crystal & symmetry & functional & reflection dip wavelength λ$_{dip}$ [nm] & minimum reflectance of the dip [%] \\
\hline
VNiAs$_{2}$ & Pnma & r2SCAN meta-GGA & 450 & 47 \\
TaFe$_{2}$Pd & P4/mmm & r2SCAN meta-GGA & 400 & 56 \\
V$_{4}$RuIr$_{5}$ & P4/mmm & r2SCAN meta-GGA & 550 & 61 \\
Hf2Ru5ZnB2 & P4/mbm & r2SCAN meta-GGA & 660 & 44 \\